Simulation summary

We ran r2SCAN+rVV10 with HSE06 band edges on a bilayer with germanium diiodide on top of bismuth tellurobromide (remark: this method failed a lab check: barrier for holes) and found that its hole barrier from the lower sheet into the upper is -0.657 eV.
When GeNNi₂Sr₂ (Immm) is calculated with r2SCAN + spin-orbit coupling, the orbital moments (spins along a, Ge) is 0.004 μB, the orbital moments (spins along b, Ge) is 0.002 μB and the orbital moments (spins along b, N) is 0.005 μB.
When Br₅Cu₂Pt (P1) is calculated with r2SCAN+rVV10 shifted to the HSE06 gap, the direct absorption at 589 nm is 22 per μm.
We ran DFT (r2SCAN) on Ga₄Ir₃Pt (P4/mmm) and found that its field gradient Vzz (Pt) is 8.96 ×10²¹ V/m² and its field gradient's asymmetry (Pt) is 0.00.
We ran HSE06 + spin-orbit coupling on positive charge carriers (holes) in beta-B₂O₃ and found that its Seebeck coefficient at 600 K (doping 1e+18 per cm³) is 828 μV/K, its Seebeck coefficient at 600 K (doping 1e+19 per cm³) is 629 μV/K, its Seebeck coefficient at 600 K (doping 1e+20 per cm³) is 431 μV/K and its Seebeck coefficient at 600 K (doping 1e+21 per cm³) is 238 μV/K.
When AuMgRbS₂ (Cmme) is calculated with r2SCAN+rVV10, the field gradient Vzz (Au) is -53.2 ×10²¹ V/m², the field gradient's asymmetry (Au) is 0.52, the quadrupole coupling size (Au) is 704 MHz and the highest NQR line (Au) is 368 MHz.
When a H interstitial (Hᵢ) in MgMoO₆Te (P2₁2₁2) is calculated with r2SCAN+rVV10 with HSE06 band edges, the transition level above valence band (0/-1) is 3.90 eV and the transition level below conduction band (0/-1) is 0.29 eV.
When a S substitutional on O (SO) in KO₃P (P2₁/c) (site 4e at 0.27 0.55 0.03, in the growth that favours it most) is calculated with r2SCAN with HSE06 band edges (remark: further charges may be stable), the formation energy with Fermi level in mid gap is 0.21 eV.
When F₆Na₂Pt (P321) is calculated with DFT (r2SCAN), the rms displacement along one axis at 0 K (Na) is 0.067 Å, the rms displacement along one axis at 0 K (Pt) is 0.036 Å and the rms displacement along one axis at 0 K (F) is 0.070 Å.
When an O substitutional on As (OAs) in As₄Be₂SiSn (I4̄) is calculated with hybrid DFT (HSE06), the transition level above valence band (+1/0) is 0.33 eV, the transition level below conduction band (+1/0) is 0.98 eV, the transition level above valence band (0/-1) is 0.64 eV and the transition level below conduction band (0/-1) is 0.68 eV.
When recoil-free γ-ray resonance absorption by iridium-193 in IrO₇Sc₃ (C222₁) is calculated with DFT (r2SCAN), the quadrupole splitting (Ir) is 4.04 mm/s, the field gradient Vzz (Ir) is 25.0 ×10²¹ V/m² and the field gradient's asymmetry (Ir) is 0.53.
When MnO₆RhSb (C2/c) is calculated with r2SCAN+U, the site moments (Mn) is 3.53 μB and the site moments (Rh) is -0.44 μB.